| Formula | Space group | Functional | Calculated band gap minus the self-trapped hole level depth [eV] |
|---|---|---|---|
| Ba2KNbO6 | Pnma, no. 62 | derived from HSE06, and from the study of self-trapping (r²SCAN, with the carrier's self-interaction removed) | 1.37 |
| Cs2GeCl4 | Fmm2 | derived from HSE06, and from the study of self-trapping (r²SCAN+rVV10, with the carrier's self-interaction removed) | 1.63 |
| BiBr6Cs2Na | Fm-3m, no. 225 | derived from HSE06, and from the study of self-trapping (r²SCAN+rVV10, with the carrier's self-interaction removed) | 1.83 |
| Li2O2 (dilithium peroxide) | P-62m, no. 189 | derived from HSE06, and from the study of self-trapping (r²SCAN, with the carrier's self-interaction removed) | 1.59 |
| Mg3Zn12AlOF31 | Cm | derived from HSE06, and from the study of self-trapping (r²SCAN+rVV10, with the carrier's self-interaction removed) | 1.80 |
| CaNaO4Sb | Pbcn, no. 60 | derived from HSE06, and from the study of self-trapping (r²SCAN, with the carrier's self-interaction removed) | 1.51 |
| Na3SbO4 (trisodium antimonate) | P2/c, no. 13 | derived from HSE06, and from the study of self-trapping (r²SCAN+rVV10, with the carrier's self-interaction removed) | 1.88 |
| Cs2S3Ti | Cmcm, no. 63 | derived from HSE06, and from the study of self-trapping (r²SCAN+rVV10, with the carrier's self-interaction removed) | 1.46 |
| Ca12O25Te4 | P1, no. 1 | derived from HSE06, and from the study of self-trapping (r²SCAN, with the carrier's self-interaction removed) | 1.77 |